First-principles data

Calculations on Ti at the (10-11)[1-210] symmetric tilt grain boundary in hcp Ru (substituting for Ru, 1.52 solute atoms per nm²) with r²SCAN yield a shortest titanium-ruthenium distance of 2.62 Å, a Bader charge on the titanium solute of 1.47 e and a grain boundary expansion relative to the clean boundary, measured along the boundary normal of 0.02 Å.